HSE06 hybrid DFT run on Tl2PtSnS4 in I4/mcm finished: computed E_g (direct) = 1.85 eV
r2SCAN+D4 run on (SOCl2)2(Cl2) in P-1 finished: computed energy band gap = 3.08 eV
r2SCAN meta-GGA run on ScCu2Ge2 in I4/mmm finished: V/N = 15.6 A^3/atom
r2SCAN meta-GGA run on Na5Fe3O8 in P43212 finished: max. atomic moment = 3.82 μB, magnetization = 0.00 T, magnetic energy difference ΔE = E_other − E_FM (lowest-energy other order) = -55 meV per magnetic atom